First-principles data

When SnSSe on GaSe with the S plane at the interface (S-Sn-Se upward), AbbA AcB stacking (site order bottom to top, uppercase = anion, coherently strained layers) is calculated with LDA (remark: not checked against measurements), the energy relative to AbbA BaC stacking is 69.78 meV per unit cell, the interlayer spacing between the facing atomic planes is 3.727 Å and the electrostatic potential step (vacuum above minus below) is 259.6 mV.

We ran rev-vdW-DF2 on a vdW heterojunction of 1L CdCl₂ on 1L GaSe with antiparallel AbbA-CbA stacking order (site order bottom to top, uppercase = anion, coherently strained layers) (remark: not checked against measurements; sensitive to the choice of valence shells) and found that its energy relative to AbbA BaC stacking is -1.52 meV per unit cell and its interlayer spacing between the facing atomic planes is 3.093 Å.

We ran rev-vdW-DF2 on a heterobilayer of HfSSe over GaSe, AbbA CbA stacked, with the HfSSe layer's S, Hf and Se planes in that order going up (site order bottom to top, uppercase = anion, coherently strained layers) (remark: not checked against measurements; sensitive to the choice of valence shells) and found that its energy relative to AbbA BaC stacking is -13.40 meV per unit cell and its interlayer spacing between the facing atomic planes is 3.079 Å.